Relaxed structures from a DFT study of interstitial Cl at the 1/2⟨110⟩ 60° dislocation in Pt (Fm-3m)

They can include metastable forms and reference structures, such as a clean host or a free molecule. Learned potentials proposed many of the starting structures, and made any amorphous part.

The defect in the dipole's cell (ClPt630), relaxed in PBEsol with the first 426 atoms held:
631
Lattice="42.2779 0 -0.6929 1.1936 27.1104 0.6847 0 0 8.3149" pbc="T T T"
Pt 19.886 1.14 -0.294
Pt 26.504 3.087 -0.287
Pt 40.86 10.074 -0.264
Pt 42.398 12.442 -0.335
Pt 14.929 1.365 -0.198
Pt 28.166 5.28 -0.194
Pt 23.306 5.441 -0.23
Pt 25.012 7.633 -0.173
Pt 39.349 7.726 -0.17
Pt 36.134 9.88 -0.16
Pt 41.211 3.319 -0.053
Pt 37.839 5.403 -0.083
Pt 29.799 7.508 -0.136
Pt 34.577 7.553 -0.115
Pt 31.403 9.778 -0.118
Pt 26.667 9.852 -0.117
Pt 28.278 12.093 -0.078
Pt 23.578 12.271 -0.046
Pt 25.168 14.496 0.01
Pt 20.491 14.74 0.061
Pt 22.11 16.962 0.119
Pt 6.497 8.136 0.16
Pt 23.827 19.183 0.162
Pt 19.104 19.406 0.208
Pt 20.867 21.591 0.25
Pt 3.283 10.302 0.276
Pt 22.611 23.738 0.27
Pt 24.325 25.874 0.278
Pt 1.832 7.935 0.397
Pt 19.376 26.111 0.375
Pt 3.902 3.552 0.641
Pt 0.425 5.613 0.55
Pt 2.385 1.282 0.67
Pt 5.384 5.79 0.67
Pt 7.409 1.505 0.841
Pt 22.359 1.022 1.047
Pt 17.409 1.259 1.143
Pt 24.053 3.176 1.091
Pt 12.444 1.446 1.191
Pt 19.124 3.394 1.151
Pt 9.064 3.68 1.159
Pt 30.59 5.237 1.244
Pt 25.738 5.352 1.16
Pt 20.866 5.542 1.173
Pt 15.929 5.752 1.247
Pt 27.405 7.556 1.227
Pt 22.625 7.728 1.214
Pt 41.734 7.829 1.162
Pt 38.498 9.97 1.181
Pt 14.135 3.605 1.255
Pt 35.419 5.313 1.308
Pt 40.266 5.507 1.277
Pt 10.762 5.854 1.346
Pt 32.19 7.507 1.269
Pt 36.963 7.631 1.253
Pt 17.899 7.949 1.26
Pt 13.284 8.148 1.343
Pt 29.034 9.793 1.27
Pt 33.769 9.811 1.255
Pt 24.306 9.941 1.27
Pt 19.616 10.17 1.302
Pt 25.925 12.167 1.324
Pt 8.763 8.133 1.436
Pt 14.958 10.408 1.369
Pt 21.236 12.392 1.36
Pt 16.558 12.638 1.411
Pt 22.828 14.614 1.423
Pt 7.009 26.345 1.436
Pt 10.299 10.499 1.458
Pt 11.866 12.784 1.473
Pt 18.149 14.861 1.467
Pt 13.451 15.044 1.499
Pt 8.742 15.061 1.545
Pt 24.44 16.837 1.476
Pt 19.773 17.083 1.526
Pt 15.062 17.283 1.539
Pt 10.327 17.362 1.539
Pt 7.154 19.589 1.536
Pt 3.893 21.74 1.505
Pt 8.726 21.892 1.52
Pt 5.439 24.047 1.453
Pt 5.625 10.413 1.583
Pt 7.17 12.741 1.56
Pt 4.032 14.919 1.631
Pt 5.595 17.263 1.58
Pt 21.477 19.298 1.577
Pt 16.719 19.502 1.596
Pt 11.931 19.631 1.558
Pt 23.322 21.483 1.603
Pt 13.566 21.857 1.617
Pt 10.327 24.161 1.561
Pt 4.186 8.041 1.68
Pt 0.937 10.184 1.742
Pt 2.468 12.557 1.679
Pt 18.426 21.693 1.653
Pt 20.14 23.853 1.695
Pt 15.229 24.049 1.711
Pt 21.849 25.993 1.715
Pt 11.971 26.372 1.709
Pt 16.908 26.219 1.792
Pt 2.878 5.714 1.933
Pt 1.406 3.435 2.005
Pt 4.893 1.414 2.082
Pt 6.46 3.672 2.175
Pt 42.398 12.442 2.437
Pt 19.886 1.14 2.478
Pt 9.943 1.492 2.474
Pt 26.504 3.087 2.484
Pt 21.594 3.28 2.498
Pt 23.306 5.441 2.541
Pt 40.859 10.074 2.507
Pt 14.929 1.365 2.573
Pt 16.637 3.508 2.587
Pt 28.166 5.28 2.577
Pt 18.411 5.65 2.59
Pt 8.079 5.824 2.644
Pt 29.799 7.508 2.636
Pt 25.012 7.633 2.599
Pt 39.349 7.726 2.602
Pt 20.252 7.835 2.617
Pt 36.134 9.88 2.612
Pt 41.211 3.319 2.719
Pt 11.615 3.668 2.662
Pt 37.839 5.403 2.688
Pt 13.394 5.828 2.683
Pt 34.577 7.553 2.657
Pt 15.576 8.061 2.684
Pt 31.403 9.778 2.654
Pt 26.667 9.852 2.654
Pt 21.955 10.049 2.667
Pt 17.285 10.295 2.717
Pt 28.278 12.093 2.694
Pt 23.578 12.271 2.726
Pt 11.017 8.177 2.773
Pt 12.629 10.482 2.798
Pt 18.898 12.518 2.77
Pt 14.214 12.732 2.826
Pt 25.168 14.496 2.782
Pt 20.491 14.74 2.833
Pt 4.534 26.236 2.789
Pt 6.497 8.136 2.932
Pt 7.97 10.47 2.898
Pt 9.519 12.784 2.899
Pt 15.803 14.967 2.87
Pt 11.096 15.078 2.904
Pt 22.11 16.962 2.891
Pt 17.423 17.193 2.923
Pt 7.96 17.331 2.938
Pt 12.695 17.344 2.923
Pt 23.827 19.183 2.934
Pt 4.767 19.512 2.939
Pt 9.541 19.634 2.925
Pt 6.312 21.83 2.886
Pt 11.142 21.902 2.95
Pt 7.883 24.131 2.87
Pt 9.486 26.403 2.935
Pt 3.283 10.302 3.048
Pt 4.817 12.664 3.001
Pt 6.387 15.004 2.968
Pt 3.231 17.173 3.01
Pt 19.104 19.406 2.98
Pt 14.325 19.58 2.967
Pt 20.867 21.591 3.021
Pt 15.994 21.783 3.035
Pt 22.611 23.738 3.042
Pt 12.779 24.121 3.044
Pt 24.325 25.874 3.05
Pt 1.679 14.814 3.077
Pt 17.681 23.958 3.103
Pt 19.376 26.111 3.147
Pt 1.832 7.935 3.169
Pt 14.443 26.308 3.173
Pt 0.425 5.613 3.322
Pt 2.385 1.282 3.441
Pt 3.902 3.552 3.412
Pt 5.385 5.79 3.442
Pt 7.409 1.505 3.613
Pt 22.359 1.022 3.818
Pt 17.409 1.259 3.915
Pt 24.053 3.176 3.863
Pt 19.124 3.394 3.923
Pt 9.064 3.68 3.931
Pt 25.738 5.352 3.931
Pt 20.866 5.543 3.944
Pt 41.734 7.829 3.933
Pt 12.444 1.446 3.963
Pt 14.135 3.605 4.027
Pt 30.59 5.237 4.016
Pt 40.266 5.507 4.048
Pt 15.929 5.752 4.018
Pt 32.19 7.507 4.04
Pt 27.405 7.556 3.998
Pt 36.963 7.631 4.025
Pt 22.625 7.728 3.986
Pt 17.9 7.949 4.032
Pt 29.034 9.793 4.042
Pt 33.769 9.811 4.026
Pt 24.306 9.941 4.042
Pt 38.498 9.97 3.953
Pt 35.419 5.313 4.079
Pt 10.763 5.854 4.118
Pt 13.284 8.148 4.114
Pt 19.616 10.17 4.074
Pt 14.958 10.408 4.14
Pt 25.925 12.167 4.095
Pt 21.236 12.392 4.132
Pt 8.763 8.133 4.208
Pt 10.299 10.499 4.23
Pt 16.558 12.638 4.183
Pt 11.866 12.784 4.245
Pt 22.828 14.614 4.195
Pt 18.149 14.861 4.239
Pt 24.44 16.837 4.247
Pt 5.439 24.047 4.225
Pt 7.009 26.345 4.208
Pt 7.17 12.741 4.331
Pt 13.451 15.044 4.271
Pt 8.742 15.061 4.316
Pt 19.773 17.083 4.298
Pt 15.062 17.283 4.311
Pt 10.327 17.362 4.311
Pt 21.477 19.298 4.349
Pt 7.153 19.589 4.308
Pt 11.931 19.631 4.33
Pt 3.893 21.74 4.277
Pt 8.726 21.892 4.292
Pt 10.327 24.161 4.332
Pt 5.625 10.413 4.355
Pt 2.468 12.557 4.45
Pt 4.032 14.919 4.403
Pt 5.595 17.263 4.352
Pt 16.719 19.502 4.367
Pt 23.322 21.483 4.375
Pt 18.426 21.693 4.425
Pt 13.566 21.857 4.389
Pt 4.186 8.041 4.452
Pt 0.937 10.184 4.514
Pt 20.14 23.853 4.467
Pt 15.229 24.049 4.482
Pt 21.849 25.992 4.487
Pt 11.971 26.372 4.48
Pt 16.908 26.219 4.564
Pt 2.878 5.714 4.705
Pt 1.406 3.435 4.777
Pt 4.894 1.414 4.854
Pt 6.46 3.672 4.947
Pt 19.886 1.14 5.25
Pt 9.943 1.492 5.246
Pt 42.398 12.442 5.208
Pt 14.929 1.365 5.345
Pt 26.504 3.087 5.256
Pt 21.594 3.28 5.27
Pt 28.166 5.28 5.349
Pt 23.306 5.441 5.313
Pt 40.859 10.074 5.279
Pt 16.638 3.508 5.359
Pt 11.615 3.668 5.433
Pt 18.412 5.65 5.362
Pt 8.079 5.824 5.416
Pt 29.799 7.508 5.408
Pt 25.012 7.633 5.37
Pt 34.577 7.553 5.428
Pt 39.349 7.726 5.373
Pt 20.252 7.835 5.389
Pt 31.403 9.778 5.425
Pt 26.667 9.852 5.426
Pt 36.134 9.88 5.384
Pt 21.955 10.049 5.439
Pt 41.211 3.319 5.491
Pt 37.839 5.403 5.46
Pt 13.394 5.828 5.455
Pt 15.576 8.061 5.456
Pt 11.017 8.177 5.545
Pt 17.285 10.295 5.489
Pt 28.278 12.093 5.466
Pt 23.578 12.271 5.498
Pt 18.898 12.518 5.542
Pt 12.629 10.482 5.569
Pt 14.214 12.732 5.597
Pt 25.168 14.495 5.554
Pt 20.491 14.74 5.604
Pt 15.803 14.967 5.641
Pt 7.883 24.131 5.642
Pt 4.534 26.236 5.56
Pt 6.497 8.136 5.703
Pt 7.97 10.47 5.67
Pt 9.519 12.784 5.67
Pt 6.387 15.004 5.739
Pt 11.096 15.078 5.675
Pt 22.11 16.962 5.663
Pt 17.423 17.193 5.695
Pt 7.96 17.331 5.71
Pt 12.695 17.344 5.695
Pt 23.827 19.183 5.705
Pt 4.767 19.512 5.711
Pt 9.541 19.634 5.697
Pt 14.325 19.58 5.739
Pt 6.312 21.83 5.658
Pt 11.142 21.902 5.722
Pt 9.486 26.403 5.706
Pt 3.283 10.302 5.819
Pt 4.817 12.664 5.772
Pt 1.679 14.814 5.848
Pt 3.231 17.173 5.782
Pt 19.104 19.406 5.751
Pt 20.867 21.591 5.793
Pt 15.994 21.783 5.807
Pt 22.61 23.738 5.813
Pt 12.779 24.121 5.815
Pt 24.325 25.874 5.822
Pt 1.832 7.935 5.94
Pt 17.68 23.958 5.875
Pt 19.376 26.111 5.919
Pt 14.443 26.308 5.944
Pt 0.425 5.613 6.093
Pt 2.385 1.282 6.213
Pt 3.902 3.552 6.184
Pt 5.385 5.79 6.213
Pt 7.409 1.505 6.384
Pt 22.359 1.022 6.59
Pt 24.053 3.176 6.634
Pt 17.409 1.259 6.687
Pt 12.444 1.446 6.735
Pt 19.124 3.394 6.695
Pt 9.064 3.68 6.702
Pt 25.738 5.352 6.703
Pt 20.866 5.543 6.716
Pt 41.734 7.829 6.705
Pt 38.498 9.97 6.725
Pt 14.135 3.605 6.798
Pt 30.59 5.237 6.788
Pt 40.266 5.507 6.82
Pt 15.929 5.752 6.79
Pt 32.19 7.507 6.812
Pt 27.405 7.556 6.77
Pt 36.963 7.631 6.797
Pt 22.625 7.728 6.758
Pt 17.9 7.949 6.803
Pt 29.034 9.793 6.814
Pt 33.769 9.811 6.798
Pt 24.306 9.941 6.814
Pt 19.616 10.17 6.846
Pt 35.419 5.313 6.851
Pt 10.762 5.854 6.889
Pt 13.284 8.148 6.886
Pt 14.958 10.408 6.912
Pt 25.925 12.167 6.867
Pt 21.236 12.392 6.904
Pt 8.763 8.133 6.98
Pt 10.299 10.499 7.002
Pt 16.558 12.638 6.954
Pt 11.866 12.784 7.017
Pt 22.828 14.614 6.966
Pt 18.149 14.861 7.011
Pt 13.451 15.044 7.042
Pt 24.44 16.837 7.019
Pt 3.893 21.74 7.048
Pt 5.439 24.047 6.996
Pt 7.009 26.345 6.979
Pt 5.625 10.413 7.126
Pt 7.17 12.741 7.103
Pt 8.742 15.061 7.088
Pt 19.773 17.083 7.07
Pt 5.595 17.263 7.123
Pt 15.062 17.283 7.083
Pt 10.327 17.362 7.083
Pt 21.477 19.298 7.12
Pt 16.719 19.502 7.139
Pt 7.153 19.589 7.08
Pt 11.931 19.631 7.101
Pt 23.322 21.483 7.147
Pt 8.726 21.892 7.063
Pt 10.327 24.161 7.104
Pt 4.186 8.041 7.224
Pt 2.468 12.557 7.222
Pt 4.032 14.919 7.174
Pt 18.426 21.693 7.196
Pt 13.566 21.857 7.16
Pt 20.14 23.853 7.239
Pt 0.937 10.184 7.286
Pt 15.229 24.049 7.254
Pt 21.849 25.992 7.259
Pt 16.908 26.219 7.336
Pt 11.971 26.372 7.252
Pt 1.406 3.435 7.549
Pt 2.878 5.714 7.477
Pt 4.893 1.414 7.625
Pt 6.46 3.672 7.718
Pt 9.943 1.492 8.018
Pt 21.594 3.28 8.042
Pt 16.637 3.508 8.131
Pt 18.411 5.65 8.134
Pt 11.615 3.668 8.205
Pt 8.079 5.824 8.187
Pt 13.393 5.828 8.227
Pt 20.252 7.835 8.16
Pt 15.576 8.061 8.227
Pt 21.955 10.049 8.211
Pt 11.017 8.177 8.317
Pt 17.285 10.295 8.261
Pt 12.629 10.482 8.341
Pt 18.898 12.518 8.314
Pt 4.533 26.236 8.332
Pt 7.97 10.47 8.442
Pt 14.214 12.732 8.369
Pt 9.519 12.784 8.442
Pt 15.803 14.967 8.413
Pt 11.096 15.078 8.447
Pt 6.312 21.83 8.429
Pt 7.883 24.131 8.414
Pt 4.817 12.664 8.544
Pt 6.387 15.004 8.511
Pt 17.423 17.193 8.467
Pt 7.96 17.331 8.482
Pt 12.695 17.344 8.467
Pt 4.767 19.512 8.483
Pt 9.541 19.634 8.468
Pt 14.325 19.58 8.511
Pt 11.142 21.902 8.493
Pt 9.485 26.403 8.478
Pt 1.679 14.814 8.62
Pt 3.231 17.173 8.554
Pt 15.994 21.783 8.578
Pt 17.68 23.958 8.647
Pt 12.779 24.121 8.587
Pt 14.443 26.308 8.716
Pt 24.819 0.924 -0.365
Pt 29.758 0.804 -0.342
Pt 31.403 3.003 -0.191
Pt 37.702 12.205 -0.201
Pt 39.272 14.558 -0.246
Pt 34.738 0.816 -0.1
Pt 33.007 5.257 -0.108
Pt 32.988 12.067 -0.113
Pt 34.572 14.37 -0.118
Pt 36.151 16.682 -0.133
Pt 39.685 1.026 0.007
Pt 36.302 3.097 -0.049
Pt 29.87 14.342 -0.041
Pt 31.469 16.613 -0.014
Pt 33.082 18.923 0.011
Pt 26.782 16.717 0.06
Pt 28.466 18.953 0.099
Pt 30.32 21.22 0.156
Pt 25.689 21.378 0.19
Pt 32.655 23.488 0.162
Pt 27.575 23.571 0.205
Pt 29.3 25.732 0.235
Pt 34.313 25.705 0.399
Pt 37.732 23.579 0.641
Pt 39.323 25.846 0.706
Pt 41.358 21.539 0.844
Pt 42.806 23.837 0.775
Pt 27.287 0.848 1.015
Pt 32.241 0.791 1.143
Pt 28.949 3.033 1.124
Pt 40.054 12.316 1.121
Pt 41.615 14.688 1.066
Pt 39.982 19.172 1.054
Pt 35.345 12.12 1.237
Pt 36.926 14.447 1.209
Pt 38.489 16.806 1.162
Pt 33.855 3.023 1.28
Pt 38.749 3.199 1.349
Pt 30.631 12.052 1.293
Pt 32.221 14.331 1.31
Pt 33.809 16.641 1.316
Pt 35.361 18.993 1.345
Pt 37.202 0.896 1.37
Pt 42.166 1.155 1.378
Pt 27.516 14.399 1.371
Pt 29.121 16.635 1.41
Pt 2.045 26.115 1.412
Pt 30.781 18.904 1.451
Pt 26.152 19.046 1.516
Pt 32.712 21.224 1.539
Pt 2.402 19.419 1.598
Pt 28.036 21.288 1.563
Pt 36.673 21.317 1.577
Pt 30.077 23.52 1.564
Pt 25.088 23.652 1.619
Pt 31.797 25.703 1.642
Pt 26.807 25.8 1.64
Pt 0.886 17.063 1.695
Pt 35.122 23.461 1.742
Pt 36.805 25.718 1.989
Pt 40.308 23.712 2.145
Pt 41.821 25.982 2.115
Pt 39.088 21.375 2.348
Pt 29.761 0.803 2.431
Pt 24.819 0.924 2.407
Pt 42.324 19.312 2.354
Pt 39.272 14.565 2.525
Pt 40.825 16.933 2.467
Pt 31.402 3.006 2.582
Pt 37.702 12.211 2.57
Pt 34.574 14.372 2.65
Pt 36.148 16.699 2.626
Pt 37.659 19.075 2.607
Pt 34.736 0.816 2.67
Pt 36.303 3.096 2.721
Pt 33.007 5.257 2.663
Pt 32.989 12.065 2.657
Pt 29.866 14.333 2.729
Pt 39.686 1.026 2.775
Pt 31.454 16.589 2.753
Pt 26.779 16.714 2.831
Pt 33.08 18.907 2.787
Pt 2.994 23.949 2.839
Pt 28.468 18.95 2.867
Pt 30.387 21.228 2.922
Pt 1.494 21.649 2.915
Pt 25.679 21.377 2.953
Pt 32.602 23.507 2.959
Pt 27.569 23.577 2.979
Pt 29.302 25.735 3.009
Pt 34.294 25.721 3.156
Pt 37.727 23.49 3.383
Pt 42.813 23.839 3.545
Pt 39.329 25.839 3.475
Pt 41.401 21.533 3.661
Pt 27.29 0.847 3.787
Pt 41.614 14.69 3.84
Pt 39.991 19.177 3.85
Pt 32.249 0.797 3.918
Pt 28.949 3.033 3.897
Pt 40.053 12.321 3.894
Pt 38.485 16.816 3.937
Pt 35.347 12.121 4.007
Pt 36.925 14.455 3.979
Pt 37.227 0.912 4.138
Pt 42.174 1.158 4.149
Pt 33.858 3.029 4.051
Pt 38.756 3.206 4.119
Pt 30.632 12.05 4.066
Pt 32.22 14.32 4.082
Pt 27.514 14.397 4.144
Pt 33.791 16.607 4.088
Pt 35.365 18.918 4.069
Pt 29.114 16.629 4.183
Pt 30.773 18.879 4.212
Pt 2.046 26.116 4.18
Pt 26.151 19.046 4.287
Pt 32.739 21.203 4.268
Pt 28.008 21.281 4.308
Pt 30.087 23.529 4.34
Pt 2.401 19.418 4.369
Cl 35.157 21.301 4.424
Pt 25.091 23.65 4.392
Pt 31.811 25.709 4.424
Pt 26.809 25.8 4.413
Pt 0.885 17.064 4.466
Pt 35.214 23.622 4.52
Pt 36.869 25.754 4.739
Pt 40.334 23.711 4.911
Pt 41.841 25.987 4.885
Pt 38.935 21.425 5.018
Pt 42.329 19.309 5.137
Pt 29.765 0.805 5.203
Pt 24.82 0.924 5.178
Pt 40.82 16.944 5.243
Pt 37.703 12.209 5.342
Pt 39.271 14.567 5.297
Pt 37.659 19.05 5.328
Pt 34.753 0.831 5.439
Pt 31.406 3.006 5.355
Pt 33.007 5.259 5.434
Pt 32.988 12.062 5.43
Pt 34.572 14.36 5.425
Pt 36.148 16.677 5.414
Pt 39.703 1.037 5.548
Pt 36.31 3.102 5.493
Pt 29.865 14.332 5.503
Pt 31.451 16.581 5.529
Pt 33.071 18.882 5.54
Pt 26.78 16.716 5.605
Pt 28.462 18.951 5.639
Pt 30.316 21.214 5.643
Pt 2.997 23.95 5.611
Pt 25.683 21.379 5.734
Pt 1.501 21.649 5.694
Pt 32.673 23.515 5.726
Pt 27.583 23.574 5.748
Pt 29.31 25.735 5.783
Pt 34.332 25.743 5.958
Pt 37.849 23.617 6.164
Pt 39.371 25.869 6.249
Pt 42.815 23.838 6.319
Pt 36.649 21.279 6.395
Pt 41.36 21.541 6.419
Pt 27.289 0.847 6.558
Pt 41.613 14.692 6.61
Pt 39.963 19.207 6.618
Pt 32.252 0.794 6.692
Pt 28.948 3.034 6.668
Pt 40.054 12.317 6.665
Pt 38.486 16.806 6.721
Pt 33.859 3.028 6.824
Pt 30.631 12.051 6.839
Pt 35.345 12.117 6.781
Pt 36.926 14.441 6.75
Pt 35.359 18.941 6.818
Pt 37.226 0.918 6.914
Pt 42.174 1.158 6.923
Pt 38.757 3.207 6.893
Pt 32.221 14.327 6.856
Pt 27.517 14.401 6.916
Pt 33.803 16.627 6.862
Pt 29.123 16.639 6.957
Pt 30.774 18.903 6.984
Pt 32.554 21.191 6.99
Pt 2.052 26.116 6.953
Pt 26.15 19.046 7.061
Pt 2.405 19.418 7.143
Pt 28.022 21.285 7.088
Pt 30.105 23.513 7.104
Pt 0.887 17.062 7.237
Pt 25.093 23.651 7.163
Pt 31.809 25.706 7.195
Pt 26.81 25.799 7.184
Pt 35.288 23.555 7.283
Pt 36.863 25.768 7.515
Pt 40.316 23.707 7.697
Pt 41.84 25.986 7.662
Pt 38.887 21.429 7.842
Pt 42.323 19.308 7.897
Pt 40.826 16.939 8.008
Pt 37.628 19.083 8.141
Pt 34.769 21.193 8.231
Pt 2.995 23.949 8.383
Pt 1.49 21.648 8.462
